vdW-DF-cx gives a nickel-on-iron substitution in tetragonal ZnAuFe (P4/nmm) (1 in every 8 substituted) (remark: doubtful: it includes the strain energy of another functional's geometry) a substitution energy of -0.4 eV.

DFT-LDA predicts that F substituting for O (site 2 of 3) in RbSO2H (C2/m) (1 in 16) (remark: doubtful: it includes the strain energy of another functional's geometry) has a substitution energy of 0.8 eV.